Calculated properties

bond scission of adsorbed CH$_{3}$CH$_{2}$CH$_{2}$CH that gives CH$_{3}$CH$_{2}$CH$_{2}$C* and H* on molybdenum (110) by optB88-vdW//rev-vdW-DF2 (remark: the same calculation in rev-vdW-DF2 missed its lab check) → activation barrier relative to the adsorbed reactant 0.28 eV
HNMe2 adsorbed on amorphous HfO2 with 6.7 OH per nm², molecular adsorbate, areal density 0.84 nm⁻² by r2SCAN+rVV10 (remark: not checked against measurements; one small patch, and a learned potential made the glass) → E$_{ads}$ (negative for stable adsorption) -1.36 eV